First-principles data

PBE0@PBE gives a Cl substitutional on O (Cl(O)) (site 1 of 2) in cesium tantalum oxide (Cs3TaO8) in I-42m (1 in 16) (remark: doubtful) a calculated widest gap near the Fermi level of 3.520 eV. r2SCAN+D3(BJ) gives an atomically thin sheet of SnSSe in Cm (1 layer) (remark: doubtful) an ionization potential of 6.46 eV.